Ba16Hf7GeO32 [P4/mmm] was studied in r2SCAN meta-GGA, where its magnetization M equals 0.00 μB per atom.